Simulation summary

Calculations on Hf3Nb5C5N3 [Amm2, No. 38] with DFT-PBEsol (remark: doubtful: it includes the strain energy of another functional's geometry) yield a ΔE_mix vs. Amm2 Hf3Nb5N8 and Amm2 Hf3Nb5C8 of -34.66 meV per atom. Calculations on Hf3Nb5C2N6 [Amm2, No. 38] with PET-MAD-S 1.6 (machine-learned potential) (remark: doubtful: the cell and its end members may not have kept one structure) yield a ΔE_mix vs. Amm2 Hf3Nb5N8 and Amm2 Hf3Nb5C8 of -24.84 meV per atom.